| formula | space group | case | functional | remark | ionization energy [eV] |
|---|---|---|---|---|---|
| SiGeO4 | P-421m | (100) facet, 6.5 Å film | DFT-r2SCAN | - | 8.92 |
| KSbO2 | C2/c | (001) facet, 4.6 Å film | LAK | - | 4.68 |
| Al8Te2Se3S3 | Cm | sheet, 1 layer | SCAN | doubtful | 5.43 |
| ZnMg3O4 | - | thin film exposing the (100) face, about 8 Å thick, with Sn for the outermost Mg | HSE06@PBE | - | 4.95 |
| HfSiO4 | F-43m | (110) facet, 8.7 Å film | vdW-DF-cx | - | 5.67 |
| hexagonal-diamond Ge | - | (10-10) facet, 3.5 Å film, hydrogen-capped | DFT-PBE | - | 4.35 |
| GaAlNAs | R3m | (11-20) surface, 7.1 Å film | revPBE | - | 4.67 |
| PbS | - | (001) film, about 15 Å thick, with Sn for the outermost Pb | DFT-HSE06 | - | 4.66 |
| CuPt-ordered In2AsSb | - | (11-20) facet, 4.5 Å film | DFT-r2SCAN | - | 5.14 |
| w-BN | P63mc | (11-20) facet, 6.4 Å film | DFT-PBE | - | 6.47 |
| BP | - | (110) film, about 10 Å thick | DFT-PBEsol | - | 5.57 |
| CuSi2P3 | P3m1 | (11-20) facet, 3.8 Å film | DFT (LDA) | - | 5.34 |